Crystal & Symmetry & System & Method & Remark & Result \\
\hline
Mo4S5Se3 & Pm & -2.4% biaxial strain in the (001) plane & GFN1-xTB (tight binding) & doubtful: it relaxed to a cell whose proportions differ from the given one's by over 8% & V/N 18.0 Å³/atom \\
monoclinic Al$_2$Ga$_3$In$_3$N$_8$ & Cm, monoclinic & (100) biaxial strain, ε$_∥$ = +3%, ε$_⊥$ = 0 & DFT (PBE) & - & mean nearest-neighbour (NN) spacing 2.009 Å; shortest bond length from N to its first coordination sphere 1.892 Å; longest N–neighbour distance in the first coordination sphere 2.232 Å \\